Calculated properties

Calculations on Pb₄Sn₂S₃Se₃ (space group Cm) (under biaxial strain of -1.5% in the (100) plane) with r2SCANh+SOC yield a calculated minimum direct band gap of 0.441 eV.
Calculations on C₂₀F₁₄N₄ (space group P1̄) (at p = 3 GPa) with HSE12 yield a calculated minimum direct band gap of 2.801 eV.
Calculations on ScCl₃ (space group P2₁/c) (at p = 8 GPa) with DD-r2SCANH yield a calculated minimum direct band gap of 4.779 eV.
With DFT (LDA), we obtain for CdScPS (space group R3m) (on the lattice of CdInPS) a calculated minimum direct band gap of 1.975 eV.
With evGW0@r2SCAN, we obtain for Ba₂Bi₂O₇ (space group C2/m) (under biaxial strain of -2.4% in the (010) plane) a calculated minimum direct band gap of 3.452 eV.
Calculations on SrNiO₃ (space group P6₃mc) with AM05 yield a calculated minimum direct band gap of 1.200 eV.
Calculations on Mg₃Hg₅S₈ (space group R3m) with mBJ yield a calculated minimum direct band gap of 1.360 eV.
With GW (G₀W₀@r2SCAN), we obtain for Pb₂H₂Cl₄ (space group P2₁/c) a calculated minimum direct band gap of 2.561 eV.
Calculations on Ge₂N₂O (space group Cmc2₁) (+0.75% uniaxial strain parallel to [100]) with DFT-HSE06 yield a calculated minimum direct band gap of 4.537 eV, a strain-induced change in total energy of 0.367 meV/atom and a uniaxial stress σ (positive in tension) of 1.379 GPa.
With DD-PBE0, we obtain for MgSnP₂O₈ (space group C2/m) a calculated minimum direct band gap of 6.779 eV.
With DFT-HSE06, we obtain for Cd₆S₂SeTe₃ (space group P3m1) (+2% uniaxial strain parallel to [0001]) a calculated minimum direct band gap of 0.866 eV, a strain-induced change in total energy of 2.135 meV/atom and a uniaxial stress σ (positive in tension) of 1.224 GPa.
With DFT-HSE06, we obtain for SrCaZnP₂ (space group Cmc2₁) a calculated minimum direct band gap of 1.841 eV.